Calculated properties

clean (0001) facet of Ru, reaction HfCl4 → HfCl3* + Cl*, in-plane cell area 1.01 nm²
functional: r2SCAN+rVV10
remark: not checked against measurements
ΔE, separated reactants → adsorbed products: -2.92 eV